DFT results

orthorhombic TiZrHf2Si8 (C222), neutral missing Hf atom, 24-atom supercell, elemental reference states / r²SCAN / formation energy E_f: 4.3 eV
(110) epsilon-dititanium nitride surface, 10.4 Å thick / PET-OMAD-S (machine-learned potential) / E_surf: 2.3 J/m2
(11-20) rhombohedral TlKI2 surface (R-3m), 12.3 Å thick / HSE / electron affinity (EA): 2.1 eV
Zn5SSe3Te (P1), neutral Se vacancy (site 3 of 3), 30-atom cell / LDA / calculated maximum bandgap in the neighbourhood of the Fermi energy: 1.634 eV / calculated energy of the lowest unoccupied state relative to the highest occupied state: 1.634 eV
(010) orthorhombic Zn3CuAg2 surface (Cmmm), 6.3 Å thick / GGA-PBEsol / E_surf: 1.3 J/m2
tetragonal ZnSb2 (P43212) / r²SCAN / average volume per atom: 31 A^3/atom
(11-20) trigonal SnMn2F6 surface (P-31m), 11.1 Å thick / r2SCAN+rVV10 / net magnetic moment μ: 1.1 μ_B/atom
(11-20) trigonal Ga2Cu2ScMg surface (P-3m1), 6.4 Å thick / GGA-PBEsol / work function φ: 4.4 eV
(100) tetragonal NbTi4N4 surface (I4/m), 13.3 Å thick / PET-OMat-S (machine-learned potential) / E_surf: 2.2 J/m2
MgCdS2 (Pmmn), (010) surface, 15.9 Å film / WC / ionization energy: 5.2 eV
2H beta-gallium monoselenide, Cr-for-Ga substitution, sublattice concentration 1/16 / rev-vdW-DF2 (remark: doubtful) / total magnetization of the cell: 2.995 μ_B / maximum local spin moment: 2.942 μ_B
tetragonal Cu2BaP2 (P4/nmm) / PBEsol+D3(BJ) / density of states within about 0.2 eV of the Fermi energy: 0.388 states/eV per atom
monoclinic Al4PtCuMo8Nb2 (Cm) / LDA (remark: doubtful: it includes the strain energy of another functional's geometry) / formation energy per atom: -0.1 eV atom⁻¹
(11-20) hexagonal BiGa4In surface (P6/mmm), 11.8 Å thick / PET-OMat-S (machine-learned potential) / E_surf: 0.3 J/m2
(111) cubic dimagnesium germanide surface, 3.7 Å thick / r²SCAN / E_surf: 0.7 J/m2
tetragonal Pd9ZrCa2 (P4/mmm), neutral interstitial Zr, supercell size: 24 atoms / LDA (remark: doubtful: the cell, or its vacuum, may be too small for this result) / density of states within about 0.4 eV of the Fermi energy: 0.450 states/eV per atom
(100) tetragonal La4CaN4 surface (I4/m), 8.2 Å thick / r²SCAN / work function φ: 1.9 eV
tetragonal Y2SrF8 (P4/mmm), neutral interstitial Y, supercell size: 33 atoms / r²SCAN / total magnetization of the cell: 1 μ_B / maximum local spin moment: 0.146 μ_B
Ba4Pb2Bi5 (P2/m) / r²SCAN / Pb–neighbour distance averaged over the 3 closest atoms: 3.106 Å
monoclinic InK3P2 (C2/c) / r²SCAN / unit-cell parameter a: 10.26 Å / lattice parameter b: 14.50 Å / lattice parameter c: 6.802 Å
(010) orthorhombic Ca3BaGe2 surface (Pmc21), 9.0 Å thick / r²SCAN / calculated minimum vertical band gap: 0.414 eV
tetragonal Co2FeCr (P4/mmm), neutral missing Co atom, 32-atom supercell, elemental reference states / PET-OMat-S (machine-learned potential) / formation energy E_f: 2.2 eV
L12 Cu3Pt, Er-for-Pt substitution, sublattice concentration 1/8 / r²SCAN / density of states within about 0.4 eV of the Fermi energy: 0.467 states/eV per atom / electron spin polarization in an energy window around E_F: -25.40 % / total magnetization of the cell: 2.893 μ_B / maximum local spin moment: 2.736 μ_B
monoclinic SnTi3O8 (P2), As-for-O substitution (site 2 of 4), sublattice concentration 1/16 / HSE / ΔE_sub: 8.0 eV
orthorhombic OsSi2 (osmium disilicide) (Cmce), Ir-for-Os substitution (site 1 of 2), sublattice concentration 1/16 / r²SCAN / unit-cell parameter a: 10.20 Å / lattice parameter b: 8.119 Å / lattice parameter c: 8.215 Å / average of the 8 shortest interatomic distances from the doping site: 2.482 Å / volume change per atom: 0.309 %
tetragonal ZnTa2O6 (zinc tantalate) (P42/mnm), Cr-for-Zn substitution, sublattice concentration 1/4 / GGA-PBEsol (remark: doubtful) / calculated maximum bandgap in the neighbourhood of the Fermi energy: 0.968 eV [expt.: undoped ZnTa2O6 (Pbcn): band gap 4.36 eV]
CaLa9Y2 (P4/mmm), neutral La vacancy (site 4 of 4), 24-atom cell / HSE / density of states within about 0.4 eV of the Fermi energy: 1.188 states/eV per atom
monoclinic Mo3WS2Te6 (Cm), neutral missing Te atom (site 1 of 6), supercell size: 24 atoms / r2SCAN+rVV10 / mean outward displacement of first-shell atoms from the defect site: -0.033 Å / maximum atomic displacement in the host lattice: 0.094 Å
monoclinic Zn2Cd2Se3Te (Pm), neutral interstitial Te, 32-atom supercell, elemental reference states / r²SCAN / formation energy E_f: 2.0 eV
BaLaSr2Zn (Cmcm) / SevenNet-l3i5 (machine-learned potential) / incompressibility: 18 GPa
(010) orthorhombic Al3Cu2NiHfSc2 surface (Amm2), 17.9 Å thick / mBEEF / density of states within about 0.2 eV of the Fermi energy: 0.579 states/eV per atom
hexagonal Ga4Co2Hf3 (P-6), Sn-for-Ga substitution (9-fold site), 12.5% Sn doping / r2SCAN+rVV10 / density of states within about 0.4 eV of the Fermi energy: 0.411 states/eV per atom